Calculated properties

compound & system & theory & remark & result \\
\hline
non-crystalline HfO$_{2}$ with 6.7 surface OH groups per square nanometer & diethylzinc adsorbed on a full inhibitor layer of (dimethylamino)trimethylsilane (bound by SiMe3(NMe2) + H* → SiC3H9* + C2H7N; 2.5 per nm²), less one molecule per cell,, surface cell area 1.19 nm², p = 10 Pa & transition-state theory on rev-vdW-DF2//r2SCAN+rVV10 & not checked against measurements; one patch of a glass that a learned potential made; with estimated vibrations & base-10 logarithm of the equilibrium fractional coverage of the intact adsorbate at 250 °C, without reactions -6.8 \\
bare (110) face of tungsten & reaction Hf(NMe2)4 → Hf(NMe2)3* + NMe2* (Hf(NMe2)4 = tetrakis(dimethylamido)hafnium) at a full inhibitor layer of CF3C2H4SH (bound by CF3C2H4SH → C3H4SF3* + ½ H2; 6.1 per nm²), less one molecule per cell,, surface cell area 1.48 nm², p = 10 Pa & transition-state theory on optB88-vdW//r2SCAN+rVV10 & not checked against measurements; a surface atom is drawn up, over an unknown barrier; from a constrained structure, not a true saddle; the reference layer relaxed to a lower form; with estimated vibrations & common logarithm of the forward reaction rate coefficient (per second, from the adsorbed state) at 250 °C -38.6 \\
amorphous Al2O3 with 7.2 OH per nm² & reaction O-[C3H9Si]* + WOCl4 → O-WOCl3* + [C3H9Si]Cl at a full inhibitor layer of (dimethylamino)trimethylsilane (bound by SiMe3(NMe2) + H* → SiC3H9* + C2H7N; 2.7 per nm²), less one molecule per cell,, 1.11 nm² cell, gas at 10 Pa & transition-state theory on ωB97M-V//r2SCAN+rVV10 & not checked against measurements; one patch of a glass that a learned potential made; the slab has a lower form; with estimated vibrations & log10 of net reaction events per site per second at 250 °C, disregarding competing reactions -0.5; log10 of net reaction events per site per second at 400 °C, disregarding competing reactions -0.2; log10 of net reaction events per site per second at 550 °C, disregarding competing reactions -0.3 \\
amorphous SiO2 with 4.1 OH per nm², carrying the product of O-H* + Mo(MeCp)(CO)2(NO) → O-Mo(CO)2(NO)* + MeCpH & H2 adsorbed, surface cell area 1.45 nm², p = 10 Pa & transition-state theory on rev-vdW-DF2//r2SCAN+rVV10 & not checked against measurements; one patch of a glass that a learned potential made; the slab has a lower form & base-10 logarithm of the equilibrium fractional coverage of the intact adsorbate at 250 °C, without reactions -8.3 \\
pristine (100) surface of TiN & reaction Ru(EtCp)(NC4H4) → C11H12NRu* + H* (by C-H scission, on the surface's metal atoms; Ru(EtCp)(NC4H4) = (ethylcyclopentadienyl)(pyrrolyl)ruthenium) at a full inhibitor layer of bis(dimethylamino)dimethylsilane (bound by SiMe2(NMe2)2 → SiC4H12N* + C2H6N*; 1.1 per nm²), less one molecule per cell,, surface cell area 1.78 nm², p = 10 Pa & transition-state theory on optB88-vdW//r2SCAN+rVV10 & not checked against measurements; its electronic state is in doubt; with estimated vibrations & log10 of net reaction events per site per second at 150 °C, disregarding competing reactions -8.8; log10 of net reaction events per site per second at 250 °C, disregarding competing reactions -4.7; log10 of net reaction events per site per second at 350 °C, disregarding competing reactions -1.8 \\
bare (111) face of copper & H2O adsorbed on a full inhibitor layer of thiophene (bound by thiophene → C4H3S* + ½ H2; 4.7 per nm²), slab cell with a surface area of 1.48 nm² & r2SCAN+rVV10 & this method missed its lab check on layers' densities and losses; includes a rearrangement of the surface; the reference surface relaxed to a lower form & adsorption energy of the intact molecule, negative when bound -0.28 eV \\
bare Ru(0001) & reaction Ru(tmm)(CO)3 → Ru(tmm)(CO)2* + CO* (Ru(tmm)(CO)3 = tricarbonyl(trimethylenemethane)ruthenium) at a full inhibitor layer of 1,3-diisopropylimidazol-2-ylidene (bound by IiPr → C9H15N2* + ½ H2; 1.9 per nm²), less one molecule per cell,, 1.57 nm² cell & rev-vdW-DF2//r2SCAN+rVV10 & not checked against measurements & energy of the adsorbed products relative to the separated reactants -3.60 eV \\
wurtzite-type CoO(0001) surface with a bridging OH coverage of 5.7 nm⁻² (model of the native oxide of Co) & reaction [C2H3O2]* + MoCl5 → Cl* + [C2H3O2]MoCl4* at a full inhibitor layer of acetic acid (bound by AcOH + OH* → C2H3O2* + H2O; 5.7 per nm²), surface cell area 1.40 nm², p = 10 Pa & transition-state theory on r2SCAN+rVV10 & not checked against measurements; from a constrained structure, not a true saddle; its electronic state is in doubt; the adsorbed precursor is ionized, so this holds only at about one per cell; the top may be a constrained point on the way into the layer; with estimated vibrations & Arrhenius activation energy of the reaction from the adsorbed state at 400 °C 1.06 eV; common logarithm of the forward reaction rate coefficient (per second, from the adsorbed state) at 400 °C 4.2; log10 of the forward rate per site in s⁻¹ at 400 °C, ignoring the reverse reaction -2.3 \\